Calculated properties

In3P2As [P63mc]
functional: DFT-PBEsol
energy of formation: -0.19 eV/atom

CrCo$_{5}$ [No. 189]
functional: RPA@PBEsol
remark: doubtful: it includes the strain energy of another functional's geometry
energy of formation: 0.09 eV/atom

Ti$_{5}$VAl$_{2}$C$_{4}$ [No. 164]
functional: DFT-r2SCAN
energy of formation: -0.87 eV/atom

In$_{5}$N$_{2}$PAs$_{2}$ [No. 160]
functional: PET-OMAD-S (machine-learned potential)
energy of formation: 0.06 eV/atom

PbGe5C2 [Pmm2]
functional: DFT-r2SCAN
energy of formation: 0.53 eV/atom

SrMg$_{6}$Al$_{2}$ [No. 123]
functional: DFT-PBEsol
energy of formation: -0.06 eV/atom

Sb4AlN5 [I-4m2]
functional: DFT-r2SCAN
remark: doubtful: two programs disagree under PBEsol
energy of formation: 0.44 eV/atom

NbW3TiC5 [P3m1]
functional: WC
remark: doubtful: it includes the strain energy of another functional's geometry
energy of formation: -0.24 eV/atom

Cd$_{4}$Zn$_{2}$S$_{3}$Se$_{3}$ [No. 156]
functional: DFT (LDA)
energy of formation: -0.63 eV/atom

In3GaN2As2 [Cmm2]
functional: DFT (LDA)
remark: doubtful: it includes the strain energy of another functional's geometry
energy of formation: -0.04 eV/atom

TiAlB4 [P6/mmm], 1 + 1 superlattice
functional: DFT-PBEsol
energy of formation: -0.53 eV/atom

La6As2SbP3 [C2/m]
functional: TM
remark: doubtful: it includes the strain energy of another functional's geometry
energy of formation: -1.53 eV/atom

Pb$_{2}$IrO$_{3}$ [No. 71]
functional: DFT-PBEsol
energy of formation: -0.69 eV/atom

SrCuIn [No. 12]
functional: PET-OMat-S (machine-learned potential)
energy of formation: -0.27 eV/atom

Au$_{3}$Si [No. 65]
functional: DFT-r2SCAN
energy of formation: 0.24 eV/atom

Ca2Zn3 [P-3m1]
functional: DFT-r2SCAN
energy of formation: -0.20 eV/atom

MgAg$_{2}$SiTe$_{4}$ [No. 82]
functional: r²SCAN+rVV10
energy of formation: -0.31 eV/atom

Co$_{4}$Ni$_{4}$AsP$_{3}$ [No. 107]
functional: DFT-PBEsol
energy of formation: -0.53 eV/atom

Co3Ir3MoTi [P-4m2]
functional: DFT-PBEsol
energy of formation: -0.35 eV/atom

Sr$_{2}$BiSbO$_{6}$ [No. 148]
functional: DFT-HSE06
energy of formation: -2.03 eV/atom

CaCu4Tl [F-43m]
functional: mBEEF
energy of formation: -0.13 eV/atom

Ag$_{2}$Zr$_{2}$Zn [No. 139]
functional: DFT-HSE06
remark: doubtful: it includes the strain energy of another functional's geometry
energy of formation: -0.08 eV/atom

Ti$_{2}$Ni$_{3}$ [No. 12]
functional: DFT-HSE06
remark: doubtful: it includes the strain energy of another functional's geometry
energy of formation: -0.31 eV/atom

Sc$_{3}$In$_{2}$AlN$_{6}$ [No. 38]
functional: DFT-r2SCAN
energy of formation: -1.20 eV/atom

Mn$_{2}$SnTe$_{4}$ [No. 65]
functional: PET-OMat-S (machine-learned potential)
remark: not the ground state
energy of formation: -0.14 eV/atom

TiRh$_{2}$Li [No. 123]
functional: DFT-r2SCAN
energy of formation: -0.67 eV/atom

Sc$_{3}$Ru$_{2}$Al [No. 123]
functional: DFT-HSE06
energy of formation: -0.74 eV/atom

In$_{4}$Ga$_{2}$As$_{3}$Sb$_{3}$ [No. 156]
functional: DFT-r2SCAN
energy of formation: -0.25 eV/atom

ScPdCdZn [F-43m]
functional: WC
energy of formation: -0.47 eV/atom

ordered AlP$_{0.25}$As$_{0.75}$ [No. 6]
functional: DFT-r2SCAN
energy of formation: -0.65 eV/atom

MgZn$_{5}$S$_{4}$Se$_{2}$ [No. 156]
functional: DFT-PBEsol
energy of formation: -0.86 eV/atom

HfNb$_{3}$N$_{4}$ [No. 47]
functional: DFT-r2SCAN
energy of formation: -1.37 eV/atom